| Formula | Symmetry | Case | Theory | Calculated band gap [eV] |
|---|---|---|---|---|
| WCrB8 | C2/m | +2.4% biaxial strain in the (010) plane | LDA | 0.0 |